First-principles data

compound, symmetry, case, theory, result
LiGaTe2 (lithium gallium telluride), "P41212, tetragonal", -, DFT-r2SCAN, ΔHf -0.7 eV/atom
ZnMoS4, "I-4, tetragonal", -, DFT-HSE06, calculated band-gap energy 1.1 eV
HfRu2Te6, Pnnm, -, r²SCAN+rVV10, ΔHf -0.4 eV/atom
BaSiAs2S6, "P21, monoclinic", no spin, DFT-r2SCAN, ΔHf -0.8 eV/atom
GeO2 (germanium dioxide), "P21/c, monoclinic", (101) face, DFT-r2SCAN, surface formation energy 1.3 J/m²
NaYV2O6, "Pmc21, orthorhombic", "double counting: following, bands: r2scan, kelvin: 600", "r²SCAN+DMFT at 600 K, paramagnetic", paramagnetic DMFT band gap 0.0 eV; largest long-lived local moment along one axis in paramagnetic DMFT 0.50 μB; maximum instantaneous local moment along a single axis (DMFT) 1.56 μB
ReCoCu2AuGe, "P21/m, monoclinic", -, DFT-r2SCAN, volume per atom 14 Å³ per atom
Sr2CoPdO4, "P4/mmm, tetragonal", -, r²SCAN+U, largest local moment 2.36 μB; magnetisation μ0M 0.00 T; abs(P(EF)) 0.00 %; energy of the lowest non-ferromagnetic order relative to the ferromagnetic state -8 meV per magnetic atom